First-principles data

Within SevenNet-l3i5 (machine-learned potential), CdZnSn2O6 (R3) is found to have a lowest zone-centre optic mode frequency (negative when imaginary) of 97.39 cm^-1. CsCo<sub>2</sub>As<sub>2</sub> (I4/mmm, tetragonal) was studied in DFT-r2SCAN, where its density of states within about 0.2 eV of the Fermi energy equals 0.464 states/eV per atom. W<sub>2</sub>RuIrO<sub>8</sub> (Cmm2, orthorhombic) was studied in PW91, where its formation energy from the elements equals -1.66 eV atom⁻¹. Within DFT (LDA), PbGa<sub>2</sub>O<sub>4</sub> (Cc, monoclinic) (+0.75% isotropic strain within the (001) plane) (remark: doubtful) is found to have a hole effective mass m<sub>h</sub>* harmonically averaged over directions of 2.267 m_e.